First-principles data

Calculations on an atomically thin sheet of Ga6TeSe2S3 (+1.6% uniaxial strain along a shortest lattice vector, other dimensions held) with optB88-vdW (remark: doubtful) yield an ionization potential of 5.98 eV. Calculations on an atomically thin sheet of InSbSTe2 with PBE (remark: doubtful) yield an ionization potential of 5.53 eV. With PBEsol, we obtain for an atomically thin sheet of germanium monoselenide (-3% biaxial strain in its plane) (remark: doubtful: the k-points may have missed a band edge, or a crossing of bands) an ionization potential of 3.80 eV. With LAK, we obtain for a sheet of LiBr an ionization potential of 7.81 eV. With PBEsol, we obtain for an atomically thin sheet of tin(IV) selenide (on the lattice of SnS2) an ionization potential of 5.49 eV. With HSE06, we obtain for an atomically thin sheet of ordered In0.5Ga0.5S (-0.5% biaxial strain in its plane) (remark: doubtful) an ionization potential of 7.14 eV. With PBEsol, we obtain for an atomically thin sheet of gallium(II) selenide (+1.6% biaxial strain in its plane) an ionization potential of 5.80 eV. With HSE06, we obtain for an atomically thin sheet of HfSnSeS3 (-0.8% uniaxial strain in its plane, at right angles to a shortest lattice vector) an ionization potential of 7.01 eV.